- C/CoSi2(110) (Co–Si-terminated surface), lowest-energy site at a coverage of 1.2 C/nm²: rev-vdW-DF2 C height above the topmost atoms of the clean surface 0.75 Å, shortest C–Si distance 1.82 Å, shortest C–Co distance 1.92 Å, Bader charge on C -1.82 e